Computed values

With DD-RSH-CAM, we obtain for a cobalt substitutional on titanium in anatase O2Ti (I41/amd, #141) a shortest Co–O bond length, q = -3 of 2.03 Å and a Δr(Co) from the lattice site, q = -3 of 0.02 Å.

With DD-RSH-CAM, we obtain for Co on Al's site in rhombohedral LaAlO3 (R-3c) (remark: this charge state isn't settled) a shortest Co–O bond length, q = +4 of 1.78 Å, a Δr(Co) from the lattice site, q = +4 of 0.28 Å, a shortest Co–O bond length, q = +2 of 1.88 Å, a Δr(Co) from the lattice site, q = +2 of 0.05 Å, a shortest Co–O bond length, q = 0 of 1.92 Å and a Δr(Co) from the lattice site, q = 0 of 0.00 Å.